| crystal | symmetry | system | functional | result | experiment |
|---|---|---|---|---|---|
| LuBe$_{2}$F$_{7}$ | C2/m, no. 12 | - | r²SCAN | density ρ 2.75 g/cm3; energy above the lowest-energy combination of other phases 76 meV atom⁻¹; cohesive energy per atom 5.59 eV per atom | - |
| ordered PSe$_{0.5}$S$_{0.5}$ | Cmc2$_{1}$, no. 36 | - | r2SCAN+D4 | density ρ 2.61 g/cm3; energy above the lowest-energy combination of other phases 61 meV atom⁻¹ | - |
| A15 Nb$_{3}$Sb | - | - | r²SCAN | density ρ 9.03 g/cm3; energy above the lowest-energy combination of other phases -140 meV atom⁻¹; cohesive energy per atom 5.82 eV per atom; total density of states (TDOS) at E$_{F}$ 0.33 per eV per atom | density = 9.126 g/cm³ (β-W) |
| CoCrO$_{3}$ | R3c, no. 161 | - | r2SCAN+rVV10 | density ρ 5.88 g/cm3; energy above the lowest-energy combination of other phases 27 meV atom⁻¹; cohesive energy per atom 5.37 eV per atom | - |
| crednerite CuMnO$_{2}$ | - | - | r2SCAN+U | density ρ 5.40 g/cm3; energy above the lowest-energy combination of other phases -20 meV atom⁻¹ | density = 5.49 g/cm³ (crednerite, calculated from cell) |
| LiCdSb | F$\bar{4}$3m, no. 216 | - | r2SCAN+rVV10 | density ρ 5.45 g/cm3; energy above the lowest-energy combination of other phases -52 meV atom⁻¹; cohesive energy per atom 2.37 eV per atom | - |
| TlAl2F7 | Pmma | - | r2SCAN+rVV10 | density ρ 4.73 g/cm3; energy above the lowest-energy combination of other phases 27 meV atom⁻¹; cohesive energy per atom 5.12 eV per atom | - |
| Mg$_{2}$BeP$_{2}$ | P3m1, no. 156 | - | LAK | density ρ 2.26 g/cm3; energy above the lowest-energy combination of other phases 98 meV atom⁻¹ | - |
| Ti$_{3}$VMo$_{3}$ | Pmm2, no. 25 | no spin | r2SCAN+rVV10 | density ρ 7.35 g/cm3; cohesive energy per atom 5.38 eV per atom; total density of states (TDOS) at E$_{F}$ 1.126 per eV per atom | - |
| manganese tungstate | F$\bar{4}$3m, no. 216 | - | r2SCAN+U | density ρ 3.01 g/cm3; energy above the lowest-energy combination of other phases 126 meV atom⁻¹ | MnWO4 (huebnerite, P2/c): density = 7 g/cm³ |
| CsBi | P3121 | - | PBE | density ρ 5.06 g/cm3; energy above the lowest-energy combination of other phases 54 meV atom⁻¹; cohesive energy per atom 1.97 eV per atom | - |
| tetragonal dimanganese boride | I4/mcm, no. 140 | - | r²SCAN | density ρ 7.30 g/cm3; energy above the lowest-energy combination of other phases 40 meV atom⁻¹; cohesive energy per atom 4.49 eV per atom; total density of states (TDOS) at E$_{F}$ 0.30 per eV per atom | density = 7.18 g/cm³ (tetragonal, theoretical density from lattice) |
| mercury sulfide | Cmcm, no. 63 | - | r2SCAN+rVV10 | density ρ 7.47 g/cm3; energy above the lowest-energy combination of other phases 51 meV atom⁻¹; cohesive energy per atom 2.10 eV per atom | HgS (phase not stated): density = 7.73 g/cm³, cohesive energy = 2.04 eV per atom (298 K) |
| BiCuI4 | Imma | - | r2SCAN+rVV10 | density ρ 5.87 g/cm3; energy above the lowest-energy combination of other phases 53 meV atom⁻¹; cohesive energy per atom 2.43 eV per atom | - |
| La4Zr3O12 | P-1 | - | PBE | density ρ 5.89 g/cm3; energy above the lowest-energy combination of other phases 31 meV atom⁻¹; cohesive energy per atom 7.30 eV per atom | - |
| Na$_{2}$MnKrI$_{4}$ | I$\bar{4}$2m, no. 121 | - | r²SCAN | density ρ 3.29 g/cm3; energy above the lowest-energy combination of other phases 76 meV atom⁻¹; cohesive energy per atom 2.28 eV per atom | - |
| Ni2ScRuO6 | R3 | - | r2SCAN+U | density ρ 5.66 g/cm3; energy above the lowest-energy combination of other phases 22 meV atom⁻¹ | - |
| LiMgRhCl$_{6}$ | P2/c, no. 13 | - | r²SCAN | density ρ 2.88 g/cm3; energy above the lowest-energy combination of other phases 19 meV atom⁻¹; cohesive energy per atom 3.40 eV per atom | - |
| CsHgAs | Cmcm | - | PBE | density ρ 5.39 g/cm3; energy above the lowest-energy combination of other phases 20 meV atom⁻¹; cohesive energy per atom 1.64 eV per atom | - |
| LaThI$_{6}$ | Pm, no. 6 | - | r2SCAN+rVV10 | density ρ 6.21 g/cm3; energy above the lowest-energy combination of other phases 22 meV atom⁻¹; cohesive energy per atom 3.96 eV per atom; total density of states (TDOS) at E$_{F}$ 0.28 per eV per atom | - |
| Fe$_{3}$RhB$_{2}$ | Fmm2, no. 42 | - | r²SCAN | density ρ 8.25 g/cm3; energy above the lowest-energy combination of other phases 55 meV atom⁻¹; cohesive energy per atom 5.53 eV per atom; total density of states (TDOS) at E$_{F}$ 0.51 per eV per atom | - |
| Mg$_{2}$Pt$_{2}$In | P$\bar{3}$m1, no. 164 | - | r²SCAN | density ρ 9.61 g/cm3; cohesive energy per atom 4.14 eV per atom; total density of states (TDOS) at E$_{F}$ 0.40 per eV per atom | - |
| silver bismuth sulfide | R$\bar{3}$m, no. 166 | - | PBE | density ρ 7.00 g/cm3; energy above the lowest-energy combination of other phases 23 meV atom⁻¹; cohesive energy per atom 3.03 eV per atom | AgBiS2 (matildite, P-3m1): density = 6.9 g/cm³ (measured density) |
| CdCrF$_{5}$ | Immm, no. 71 | - | r2SCAN+U+rVV10 | density ρ 4.39 g/cm3; energy above the lowest-energy combination of other phases 53 meV atom⁻¹ | - |